Simulation summary

r2SCAN predicts that the (0001) face of C₂Hf₃Si (space group No. 194) (slab: large) has a DFT-r2SCAN CO adsorption energy of -3.291 eV.